Calculated properties

When the reaction Mo(cht)(CO)3 → Mo(cht)(CO)2* + CO (Mo(cht)(CO)3 = tricarbonyl(cycloheptatriene)molybdenum) on amorphous HfO2 surface with an OH density of 6.7 nm⁻² (in-plane cell area 1.19 nm², pressure of the gas 10 Pa) is calculated with transition-state theory on optB88-vdW//r2SCAN+rVV10 (remark: r2SCAN+rVV10 missed its lab check on sticking probabilities; one patch of a glass that a learned potential made; the saddle may be that of another motion), the log10 of the net rate per site in s⁻¹, ignoring competing reactions (150 °C) is -8.9, the log10 of the net rate per site in s⁻¹, ignoring competing reactions (250 °C) is -7.4, the log10 of the net rate per site in s⁻¹, ignoring competing reactions (350 °C) is -6.6 and the log10 of the net rate per site in s⁻¹, ignoring competing reactions (450 °C) is -6.0.